NO2TiY [I212121, no. 24] was studied in r²SCAN+D3(BJ), where its reciprocal of the direction-averaged inverse hole effective mass equals 0.906 mₑ. ZrAuAl [P63/mmc] (+3% uniaxial strain along [11-20], other dimensions held) was studied in HSEsol, where its electronic DOS in a window of about ±0.2 eV centered on the Fermi energy equals 0.532 states/eV per atom, its strain energy per atom equals 13.62 meV atom⁻¹ and its axial stress under uniaxial loading (tensile positive) equals 7.436 GPa. CdOSc2 [R3m, no. 160] (lattice parameters set to MgSc2O values) was studied in HSE06, where its electronic DOS in a window of about ±0.2 eV centered on the Fermi energy equals 0.475 states/eV per atom and its average electron speed at the Fermi level equals 3.932 10⁵ m/s. Within PET-OMat-S (machine-learned potential), AlAsGa2Sb2 [P3m1, no. 156] is found to have a lowest zone-centre optic mode frequency (negative when imaginary) of 41.81 cm⁻¹.